Relaxed structures from a DFT study of these cases:
- C on O's site with added H near the interface of amorphous HfO2 on amorphous InGa3Zn2O8
- C on O's site near the interface of amorphous HfO2 on amorphous InGa3Zn2O8

They can include metastable forms and reference structures, such as a clean host or a free molecule. Learned potentials proposed many of the starting structures, and made any amorphous part.

A periodic cell (CGa30HHf40In10O159Zn20, charge +3), relaxed in r2SCAN:
261
Lattice="11 0 0 0 11 0 0 0 25.96" pbc="T T T"
O 6.299 8.415 0.005
Ga 0.835 4.866 0.233
O 0.617 1.345 0.364
Ga 1.811 9.369 0.553
O 4.501 5.769 0.708
O 4.274 10.992 0.658
O 0.571 8.03 0.794
O 3.452 8.478 0.912
Zn 4.762 1.893 1.005
O 10.252 5.846 0.956
In 9.719 2.447 1.099
O 7.687 9.979 1.334
Zn 7.271 0.863 1.744
O 1.826 5.519 1.702
O 7.168 5.881 1.719
Zn 7.079 7.99 1.808
In 9.776 9.833 1.848
O 1.016 10.371 1.923
Ga 1.395 1.302 2.125
Ga 4.5 9.773 2.103
O 3.149 2.029 2.172
O 6.228 2.599 2.153
Zn 5.765 4.554 2.151
Ga 0.504 6.79 2.286
O 9.049 7.8 2.315
O 0.584 3.047 2.369
O 9.332 0.871 2.473
Ga 8.89 5.6 2.527
In 3.467 6.769 2.475
O 8.874 3.72 2.551
Zn 2.634 3.84 2.7
O 5.234 8.072 2.862
O 5.765 0.043 2.994
O 1.706 7.868 3.166
O 4.255 4.883 3.359
O 3.332 10.176 3.468
O 10.582 5.801 3.567
Zn 4.06 1.014 3.696
Zn 7.585 2.82 3.653
Ga 1.501 9.673 3.727
Ga 0.18 4.076 3.888
O 10.322 9.633 3.994
O 1.178 0.757 4.05
O 8.157 6.048 4.273
In 10.097 0.788 4.5
In 9.088 7.924 4.488
Ga 6.753 10.616 4.465
O 1.912 4.269 4.57
Ga 5.488 7.834 4.713
O 7.126 8.854 4.677
O 3.503 6.873 4.842
O 8.028 0.948 4.927
O 10.246 2.95 5.009
O 6.612 3.527 5.102
Ga 3.499 5.021 5.158
O 3.701 1.968 5.263
Ga 7.233 5.158 5.545
O 1.663 9.333 5.593
O 5.905 6.393 5.74
O 5.899 0.189 5.995
In 1.941 1.194 6.003
Ga 2.792 8.014 6.075
Zn 5.091 2.857 6.182
O 4.608 8.638 6.352
O 10.855 0.278 6.528
O 9.765 7.857 6.458
Zn 0.044 9.27 6.654
Ga 7.479 1.059 6.76
Ga 10.469 3.355 6.778
O 4.103 4.499 6.84
Ga 4.783 10.318 7.125
O 1.067 2.592 7.313
O 7.977 5.13 7.257
O 10.556 5.103 7.256
Zn 5.675 7.176 7.443
O 3.092 10.999 7.392
O 9.118 2.262 7.541
O 6.335 2.262 7.588
Ga 9.148 6.557 7.607
O 2.091 7.38 7.659
O 8.343 10.708 7.783
Ga 9.972 0.591 8.147
Zn 0.995 5.829 8.143
O 7.447 7.564 8.242
In 7.74 3.545 8.647
O 0.455 9.741 8.646
O 5.817 10.294 8.648
Ga 4.271 4.614 8.754
Ga 7.492 9.336 8.834
Ga 2.246 10.292 8.865
Zn 1.809 2.597 8.999
O 4.601 6.599 8.96
O 3.813 2.828 9.142
Zn 5.544 1.447 9.19
O 10.239 6.821 9.211
Ga 2.877 7.35 9.393
O 2.391 5.42 9.509
O 3.494 9.12 9.544
O 6.071 4.536 9.557
O 2.046 0.72 9.973
O 10.055 0.943 9.975
O 7.303 1.913 10.049
Ga 10.755 8.587 9.958
O 8.98 9.291 10.112
In 6.398 6.513 10.225
O 8.916 4.074 10.457
O 6.454 8.695 10.517
O 1.384 7.758 10.596
Ga 4.915 9.816 10.615
Ga 9.639 5.77 10.684
O 4.891 0.643 10.793
O 1.29 3.101 10.8
Ga 8.459 0.775 10.905
Zn 0.571 0.278 11.055
In 3.381 2.033 11.147
O 8.247 6.776 11.218
Ga 1.936 4.861 11.287
Zn 7.39 3.279 11.516
O 3.608 4.104 11.653
O 0.086 5.217 11.687
Ga 8.015 8.672 11.661
O 0.081 9.512 11.825
In 10.485 3.011 12.053
O 5.453 6.41 12.107
O 7.758 10.585 12.149
O 8.648 1.905 12.431
O 4.489 9.292 12.354
Ga 1.155 7.994 12.484
Ga 4.766 4.906 12.745
O 0.308 1.13 12.789
O 2.166 6.307 12.841
C 6.1 3.372 13.02
O 3.358 1.343 13.08
Zn 5.728 8.035 13.151
O 10.604 7.307 13.341
O 7.64 8.248 13.411
Zn 10.398 10.335 13.413
O 1.292 3.542 13.574
Zn 4.192 10.624 13.611
O 9.691 4.162 13.743
Hf 0.3 5.426 13.848
Hf 7.557 0.633 13.938
O 6.122 2.434 13.899
Hf 1.729 1.691 14.162
O 1.949 8.569 14.168
O 4.197 5.237 14.531
H 7.036 5.498 14.473
Zn 9.048 7.556 14.54
Hf 3.132 7.011 14.735
O 8.96 10.57 14.763
O 4.928 7.971 14.939
O 5.988 10.733 14.993
O 0.429 10.765 15.015
O 7.046 4.81 15.153
O 3.052 10.818 15.185
O 8.517 2.074 15.257
Hf 5.018 3.671 15.354
O 1.624 5.751 15.396
O 9.979 5.938 15.54
O 3.357 2.564 15.683
Hf 8.999 4.072 15.676
O 0.654 1.997 15.916
Hf 9.955 0.866 16.114
Hf 1.514 9.485 16.055
O 7.962 7.911 16.159
Hf 6.186 8.889 16.298
O 2.727 7.819 16.622
O 10.93 8.172 16.682
Hf 4.062 0.51 16.769
O 10.826 4.084 16.957
Hf 0.504 6.214 17.02
O 5.344 4.139 17.186
Hf 1.723 3.045 17.285
O 8.26 4.432 17.523
O 5.772 1.304 17.576
O 5.489 7.318 17.563
O 4.793 9.792 17.612
O 10.091 10.459 17.555
O 2.318 10.605 17.626
Hf 9.067 8.597 17.788
O 9.424 1.916 17.85
O 7.391 9.804 17.858
O 2.026 4.915 18.004
Hf 6.751 5.737 18.019
O 3.336 2.003 18.13
Hf 3.653 8.071 18.466
O 0.864 1.951 18.744
O 8.133 6.986 18.746
O 10.621 5.831 18.833
Hf 5.211 2.895 18.903
Hf 9.931 3.739 18.86
O 1.619 7.634 18.994
Hf 6.457 0.081 19.286
Hf 10.052 0.579 19.267
Hf 2.586 0.599 19.547
O 5.989 4.832 19.556
O 10.073 8.463 19.559
O 3.781 6.452 19.65
O 6.896 2.15 19.792
Hf 1.7 5.726 19.926
O 4.609 0.966 20.008
O 3.264 9.52 19.993
O 8.659 4.616 20.118
O 0.738 10.788 20.119
O 8.365 10.878 20.126
O 0.563 4.057 20.323
O 9.72 2.222 20.497
O 4.141 3.466 20.517
Hf 9.4 6.537 20.459
Hf 0.859 8.801 20.575
O 6.134 9.824 20.901
O 2.274 1.739 21.222
Hf 4.675 5.359 21.282
O 0.351 6.831 21.262
O 8.042 7.736 21.347
Hf 7.613 3.309 21.35
Hf 0.447 2.466 21.577
O 2.589 5.622 21.737
Hf 8.1 9.677 21.846
Hf 4.339 9.1 21.87
O 10.262 9.531 21.942
O 6.592 4.925 22.046
O 5.268 7.238 21.988
Hf 4.172 2.092 22.122
O 2.282 8.458 22.098
O 9.091 5.67 22.395
O 4.154 0.012 22.508
O 6.2 2.188 22.501
O 8.674 2.875 22.997
O 4.2 4.045 22.965
Hf 7.221 6.705 22.959
Hf 1.607 6.789 23.117
O 0.377 1.017 23.222
O 0.44 3.595 23.157
O 7.213 8.74 23.507
O 8.669 10.803 23.503
Hf 10.664 10.209 23.778
O 0.292 8.235 23.946
Hf 9.585 4.482 23.962
O 4.279 8.961 23.991
O 3.149 1.752 24.051
Hf 7.079 2.226 24.444
O 3.093 6.416 24.396
O 0.296 5.833 24.538
O 5.792 6.022 24.462
Hf 3.894 10.885 24.577
O 6.038 0.336 24.661
Hf 1.233 2.231 24.676
O 8.52 6.49 24.684
Hf 4.117 4.531 24.887
O 1.889 10.297 24.934
O 7.993 3.932 25.147
Hf 7.484 10.015 25.179
O 5.391 3.021 25.418
Hf 10.181 7.402 25.421
Hf 4.636 7.508 25.367
O 10.645 3.517 25.534
O 2.299 3.861 25.496
O 9.601 9.444 25.518
Zn 7.157 5.518 25.827
O 8.179 1.259 25.878

A periodic cell (CGa30HHf40In10O159Zn20, charge +3), relaxed in r2SCAN:
261
Lattice="11 0 0 0 11 0 0 0 25.96" pbc="T T T"
Ga 0.884 4.812 0.229
O 0.628 1.286 0.366
Ga 1.834 9.323 0.557
O 4.298 10.966 0.647
O 4.526 5.71 0.714
O 0.64 7.946 0.761
O 10.28 5.796 0.947
O 3.486 8.443 0.903
Zn 4.77 1.866 1.009
In 9.715 2.434 1.091
O 7.695 9.936 1.336
Zn 7.277 0.834 1.741
O 1.845 5.48 1.708
O 7.193 5.865 1.709
Zn 7.1 7.957 1.801
In 9.782 9.823 1.847
O 1.015 10.324 1.925
Ga 1.389 1.276 2.122
O 6.225 2.609 2.142
Zn 5.731 4.565 2.104
Ga 4.512 9.762 2.097
O 3.147 2.001 2.171
Ga 0.508 6.757 2.279
O 9.088 7.776 2.32
O 0.577 3.021 2.355
O 9.32 0.862 2.471
Ga 8.899 5.59 2.544
In 3.462 6.764 2.461
O 8.887 3.709 2.564
Zn 2.647 3.814 2.701
O 5.237 8.064 2.852
O 5.764 0.048 2.992
O 1.695 7.854 3.162
O 4.244 4.902 3.369
O 3.333 10.153 3.462
Zn 7.55 2.846 3.642
O 10.586 5.778 3.565
Zn 4.034 0.99 3.708
Ga 1.494 9.664 3.731
Ga 0.164 4.05 3.869
O 1.16 0.759 4.049
O 10.29 9.655 4.005
O 8.157 6.066 4.283
In 10.067 0.804 4.503
In 9.057 7.955 4.486
Ga 6.735 10.652 4.486
O 1.896 4.227 4.563
Ga 5.45 7.88 4.705
O 7.096 8.887 4.692
O 7.999 0.994 4.935
O 3.459 6.902 4.865
O 10.241 2.956 5.028
O 6.61 3.561 5.114
Ga 3.448 5.053 5.139
O 3.681 1.984 5.252
Ga 7.203 5.204 5.553
O 1.61 9.354 5.593
O 5.871 6.439 5.728
O 5.862 0.25 5.996
In 1.875 1.329 5.993
Zn 5.06 2.909 6.148
Ga 2.743 8.048 6.09
O 4.551 8.72 6.33
O 9.704 7.943 6.466
O 10.791 0.362 6.558
Zn 10.988 9.361 6.649
Ga 7.429 1.158 6.763
Ga 10.395 3.426 6.791
O 4.034 4.524 6.818
Ga 4.701 10.409 7.107
O 10.511 5.186 7.227
O 1.005 2.689 7.341
O 7.927 5.207 7.274
O 3.011 0.101 7.388
Zn 5.628 7.277 7.401
O 6.266 2.339 7.598
O 9.041 2.34 7.564
Ga 9.101 6.627 7.593
O 1.997 7.476 7.679
O 8.265 10.805 7.813
Ga 9.895 0.667 8.2
Zn 0.925 5.912 8.157
O 7.36 7.673 8.253
In 7.659 3.628 8.699
Ga 4.206 4.721 8.696
O 0.345 9.883 8.67
O 5.703 10.409 8.655
Ga 7.41 9.452 8.847
O 4.496 6.721 8.875
Ga 2.149 10.423 8.863
Zn 1.74 2.722 9.033
Zn 5.375 1.577 9.175
O 3.726 2.964 9.219
O 10.182 6.92 9.194
Ga 2.809 7.456 9.4
O 5.976 4.691 9.464
O 2.328 5.51 9.542
O 3.378 9.243 9.563
O 1.904 0.847 9.972
Ga 10.683 8.685 9.962
O 9.865 1.102 10.055
O 7.081 2.08 10.13
In 6.303 6.671 10.149
O 8.915 9.355 10.116
O 8.956 4.154 10.335
O 6.394 8.869 10.52
Ga 9.53 5.872 10.63
O 1.304 7.826 10.6
Ga 4.823 9.944 10.602
O 4.773 0.768 10.818
O 1.123 3.22 10.827
Ga 8.258 0.999 11.011
Zn 0.445 0.41 11.088
In 3.247 2.088 11.228
O 8.133 6.857 11.196
Ga 1.826 4.96 11.286
Zn 6.718 3.296 11.683
Ga 7.939 8.802 11.655
In 10.206 3.12 11.823
O 10.908 5.319 11.751
O 0.031 9.608 11.808
O 3.333 4.056 11.949
O 5.125 6.547 11.885
O 4.434 9.388 12.327
O 7.829 10.724 12.265
Ga 4.976 4.789 12.382
O 8.213 2.234 12.524
Ga 1.113 8.131 12.47
O 10.859 1.25 12.757
O 1.996 6.33 12.81
O 2.703 1.085 12.965
Zn 5.608 8.056 13.075
H 7.182 5.843 13.312
O 7.52 8.279 13.359
Zn 10.164 10.388 13.351
O 10.57 7.533 13.472
Zn 3.41 10.341 13.521
O 8.878 4.785 13.693
O 0.298 3.556 13.823
Hf 0.228 5.614 13.847
C 7.673 5.099 13.943
O 2.151 8.631 14.004
Hf 7.431 0.819 14.097
Hf 1.306 1.769 14.169
O 4.412 5.237 14.225
Zn 8.993 7.841 14.516
Hf 3.201 6.896 14.584
O 5.68 1.889 14.799
O 8.837 10.556 14.798
O 4.945 7.879 14.913
O 0.411 10.72 14.908
O 7.125 4.606 14.975
O 8.648 2.068 15.248
O 6.19 10.459 15.224
Hf 4.83 3.63 15.292
O 1.684 5.689 15.282
O 2.958 2.896 15.417
O 3.085 10.801 15.388
O 10.132 5.805 15.591
Hf 9.275 3.947 15.864
O 0.609 1.825 16.057
Hf 1.571 9.442 16.076
Hf 9.926 0.698 16.156
O 8.03 7.72 16.164
Hf 4.771 0.453 16.308
Hf 6.229 8.67 16.326
O 2.683 7.664 16.517
O 10.966 8.086 16.674
O 10.989 3.993 17.035
Hf 0.717 6.196 17.038
O 5.364 4.022 17.125
Hf 1.878 2.939 17.243
O 8.3 4.364 17.445
O 4.798 9.727 17.456
O 5.473 7.175 17.577
O 10.065 10.333 17.59
O 6.081 1.164 17.681
O 3.545 1.768 17.811
Hf 9.12 8.439 17.819
O 2.147 10.087 17.824
O 9.541 1.856 17.88
O 7.416 9.581 17.945
O 2.181 4.827 17.986
Hf 6.761 5.633 18.015
Hf 3.629 8.065 18.4
O 1.073 1.772 18.715
O 10.728 5.734 18.826
O 8.171 6.835 18.766
Hf 5.3 2.754 18.869
Hf 10.13 3.63 18.95
O 1.652 7.509 18.957
Hf 2.719 0.442 19.343
Hf 10.187 0.47 19.287
Hf 6.593 10.985 19.341
O 6.057 4.713 19.539
O 10.125 8.343 19.575
O 3.828 6.425 19.652
O 6.983 2.081 19.856
Hf 1.807 5.636 19.916
O 4.701 0.892 19.952
O 3.432 9.41 19.991
O 8.763 4.483 20.084
O 0.845 10.701 20.163
O 8.491 10.795 20.154
O 0.721 3.918 20.3
O 4.182 3.381 20.447
O 9.901 2.101 20.514
Hf 9.47 6.421 20.458
Hf 0.91 8.716 20.57
O 6.241 9.747 20.962
O 2.407 1.558 21.139
Hf 4.721 5.279 21.244
O 0.417 6.722 21.262
Hf 7.67 3.253 21.375
O 8.138 7.639 21.366
Hf 0.623 2.298 21.576
O 2.66 5.538 21.74
Hf 4.423 9.013 21.858
O 10.354 9.44 21.949
Hf 8.193 9.583 21.868
O 6.63 4.854 22.029
O 5.336 7.147 21.991
Hf 4.229 1.987 22.065
O 2.337 8.377 22.072
O 9.129 5.525 22.364
O 6.253 2.119 22.506
O 4.25 10.927 22.503
O 4.248 3.952 22.925
O 8.716 2.775 23.017
Hf 7.267 6.622 22.953
O 0.518 3.477 23.14
Hf 1.664 6.714 23.104
O 0.47 0.92 23.218
O 7.28 8.655 23.515
O 8.752 10.713 23.515
Hf 10.748 10.127 23.793
Hf 9.651 4.38 23.948
O 0.359 8.157 23.949
O 3.194 1.676 24.016
O 4.309 8.882 23.992
Hf 7.11 2.159 24.444
O 3.149 6.337 24.385
O 0.348 5.753 24.519
O 5.842 5.941 24.471
Hf 3.946 10.816 24.557
O 6.087 0.259 24.656
Hf 1.291 2.161 24.686
O 8.581 6.401 24.652
Hf 4.163 4.459 24.838
O 1.919 10.246 24.933
O 8.062 3.852 25.164
Hf 7.535 9.948 25.176
O 5.429 2.96 25.406
Hf 10.229 7.327 25.411
Hf 4.678 7.436 25.37
O 10.705 3.458 25.533
O 2.355 3.792 25.499
O 9.653 9.369 25.538
Zn 7.231 5.447 25.824
O 8.207 1.194 25.885
O 6.342 8.351 25.95

A periodic cell (CGa30HHf40In10O159Zn20, charge +4, net moment 1 μB), relaxed in r2SCAN:
261
Lattice="11 0 0 0 11 0 0 0 25.96" pbc="T T T"
O 6.325 8.435 0.003
Ga 0.867 4.953 0.187
O 0.62 1.455 0.463
Ga 1.834 9.415 0.548
O 4.375 10.979 0.646
O 4.533 5.776 0.748
O 0.577 8.093 0.817
Zn 4.843 1.882 0.943
O 3.46 8.495 0.92
In 9.701 2.466 1.05
O 10.28 5.891 0.963
O 7.726 9.985 1.351
O 1.844 5.628 1.665
O 7.225 5.888 1.719
Zn 7.311 0.869 1.765
Zn 7.138 7.989 1.775
In 9.815 9.861 1.855
O 1.039 10.408 1.931
Zn 5.745 4.595 2.039
O 3.218 2.003 2.1
Ga 4.556 9.793 2.099
Ga 1.435 1.348 2.173
O 6.228 2.639 2.156
Zn 2.705 3.882 2.288
Ga 0.482 6.85 2.296
O 9.118 7.827 2.336
In 3.473 6.84 2.441
O 9.38 0.903 2.477
O 8.908 3.702 2.534
Ga 8.942 5.569 2.532
O 0.837 3.171 2.565
O 5.305 8.1 2.826
O 5.815 0.069 3.012
O 1.684 7.896 3.234
O 4.164 4.798 3.293
O 3.372 10.207 3.457
Zn 4.12 1.069 3.65
Zn 7.553 2.9 3.627
O 10.618 5.807 3.586
Ga 1.528 9.72 3.705
O 1.189 0.759 4.058
Ga 0.372 4.176 4.055
O 10.327 9.671 4.059
O 8.175 6.053 4.273
In 10.102 0.837 4.504
In 9.106 7.931 4.479
Ga 6.768 10.6 4.486
O 3.635 6.935 4.707
Ga 5.538 7.802 4.676
O 7.146 8.839 4.734
O 8.037 0.938 4.946
O 10.325 2.982 5.036
O 1.825 4.706 5.149
Ga 3.656 5.06 5.074
O 3.694 2.006 5.224
O 6.661 3.544 5.162
Ga 7.31 5.181 5.593
O 1.721 9.434 5.605
O 5.868 6.308 5.718
Ga 2.798 8.024 5.934
O 5.89 0.172 6.013
In 1.997 1.082 5.983
Zn 5.1 2.84 6.163
O 4.596 8.637 6.315
O 9.861 7.781 6.425
O 10.845 0.296 6.583
Zn 0.025 9.296 6.558
Ga 7.477 1.049 6.748
Ga 10.517 3.219 6.831
O 4.029 4.5 6.862
Zn 1.713 5.187 7.101
Ga 4.778 10.283 7.135
O 1.222 2.593 7.235
O 8.182 5.128 7.249
O 10.824 4.923 7.415
O 2.14 7.155 7.42
Zn 5.484 7.155 7.388
O 3.111 0.003 7.465
Ga 9.61 6.329 7.492
O 6.332 2.243 7.587
O 9.138 2.198 7.596
O 8.309 10.662 7.753
Ga 9.933 0.48 8.23
O 7.194 7.576 8.238
In 7.76 3.523 8.61
O 0.37 9.7 8.636
O 5.771 10.242 8.694
Ga 4.281 4.557 8.774
Ga 7.445 9.311 8.754
Zn 1.858 2.345 8.943
Ga 2.18 10.204 8.854
O 4.517 6.55 8.991
Zn 5.49 1.388 9.189
O 3.846 2.75 9.211
O 10.069 6.867 9.234
Ga 2.697 7.193 9.235
O 2.404 5.234 9.276
O 6.112 4.575 9.477
O 3.391 8.979 9.48
O 1.989 0.604 9.99
In 6.434 6.575 9.994
Ga 10.677 8.568 9.973
O 9.88 0.869 10.074
O 7.136 2.031 10.093
O 8.866 9.225 10.088
O 8.966 3.999 10.418
O 1.031 2.902 10.642
Ga 9.744 5.657 10.56
O 1.305 7.651 10.57
O 6.359 8.595 10.649
Ga 4.793 9.682 10.6
O 4.869 0.505 10.811
Ga 1.76 4.573 10.853
Ga 8.269 0.934 11.001
Zn 0.505 0.375 11.156
In 3.374 1.869 11.185
O 8.249 6.563 11.223
Zn 7.196 3.492 11.473
O 0.155 5.177 11.644
O 3.392 3.961 11.695
Ga 7.925 8.934 11.659
O 0.021 9.518 11.803
In 10.306 3 12.052
O 5.726 5.847 12.232
H 8.064 6.641 12.186
O 7.674 10.687 12.228
O 4.385 9.054 12.331
Ga 1.117 7.999 12.438
O 8.251 2.122 12.506
C 6.034 4.733 12.55
O 2.844 0.853 12.861
O 0.03 1.21 12.875
O 2.19 6.219 12.968
O 7.684 8.006 13.22
O 10.574 7.312 13.299
Zn 5.798 8.248 13.305
Ga 2.929 4.447 13.387
Zn 10.251 10.37 13.416
Zn 3.42 10.116 13.544
O 1.38 3.521 13.63
O 9.752 4.137 13.743
Hf 0.236 5.482 13.857
O 2.041 8.623 13.992
Hf 7.37 0.883 14.092
Hf 1.658 1.46 14.348
O 4.116 5.2 14.537
Zn 8.999 7.517 14.631
O 5.708 2.069 14.726
O 8.831 10.688 14.735
Hf 3.141 7.064 14.779
O 4.95 7.929 14.976
O 0.392 10.747 15.004
O 6.008 10.607 15.145
Hf 5.556 3.997 15.207
O 7.24 4.949 15.18
O 8.443 2.157 15.33
O 1.61 5.739 15.377
O 2.951 10.842 15.355
O 3.118 2.505 15.517
O 10.001 5.966 15.524
Hf 8.994 4.137 15.729
O 0.481 2.051 15.917
Hf 9.868 0.885 16.132
Hf 4.573 0.866 16.211
O 7.946 7.979 16.17
Hf 1.386 9.508 16.281
Hf 6.13 8.943 16.456
O 2.635 7.843 16.595
O 10.868 8.119 16.712
O 10.883 4.145 16.993
O 5.409 4.15 17.142
Hf 0.559 6.192 17.066
Hf 1.808 3.045 17.189
O 4.684 9.951 17.508
O 10.125 10.446 17.526
O 5.949 1.317 17.625
O 8.327 4.453 17.599
O 5.443 7.366 17.642
Hf 9.063 8.601 17.823
O 3.469 1.942 17.932
O 9.461 1.916 17.885
O 7.376 9.797 17.947
O 2.038 10.24 17.921
O 2.099 4.918 17.997
Hf 6.772 5.768 17.995
Hf 3.607 8.215 18.465
O 1.004 1.899 18.646
O 8.171 6.986 18.759
Hf 5.244 2.926 18.863
Hf 10.006 3.745 18.888
O 10.683 5.849 18.884
O 1.629 7.646 19.012
Hf 6.505 0.155 19.329
Hf 10.131 0.563 19.28
Hf 2.676 0.604 19.392
O 6.035 4.88 19.536
O 10.102 8.517 19.577
O 3.794 6.549 19.675
O 6.937 2.222 19.81
Hf 1.76 5.741 19.929
O 4.664 1.046 20.008
O 3.374 9.56 20.04
O 8.422 10.922 20.146
O 8.758 4.626 20.173
O 0.792 10.874 20.23
O 0.663 4.034 20.32
O 9.845 2.209 20.479
O 4.16 3.53 20.463
Hf 9.45 6.563 20.488
Hf 0.894 8.86 20.573
O 6.183 9.876 20.945
O 2.358 1.721 21.158
Hf 4.703 5.421 21.242
Hf 7.629 3.369 21.35
O 0.393 6.868 21.285
O 8.072 7.763 21.356
Hf 0.553 2.434 21.566
O 2.632 5.659 21.753
Hf 8.129 9.709 21.85
Hf 4.393 9.139 21.874
O 6.617 4.978 22.037
O 5.303 7.273 22.026
O 10.287 9.541 21.962
Hf 4.204 2.115 22.058
O 2.315 8.511 22.101
O 9.126 5.715 22.427
O 4.216 0.051 22.523
O 6.232 2.228 22.503
O 4.23 4.067 22.928
O 8.716 2.896 22.975
Hf 7.25 6.742 22.968
Hf 1.658 6.848 23.102
O 0.507 3.578 23.176
O 0.428 1.036 23.261
O 7.237 8.776 23.516
O 8.691 10.846 23.51
Hf 10.682 10.243 23.775
Hf 9.652 4.478 23.93
O 0.364 8.292 23.983
O 4.279 8.993 24.019
O 3.188 1.811 24.052
Hf 7.126 2.242 24.412
O 3.125 6.42 24.414
O 0.33 5.875 24.517
O 5.818 6.024 24.489
Hf 3.941 10.934 24.564
O 6.083 0.375 24.655
Hf 1.281 2.25 24.709
O 8.54 6.551 24.703
Hf 4.16 4.543 24.83
O 1.922 10.412 24.98
O 8.071 3.938 25.142
Hf 7.512 10.036 25.182
O 5.454 3.061 25.404
Hf 10.211 7.441 25.41
Hf 4.662 7.53 25.361
O 9.62 9.477 25.517
O 10.699 3.571 25.554
O 2.359 3.884 25.581
Zn 7.229 5.524 25.816
O 8.199 1.276 25.898
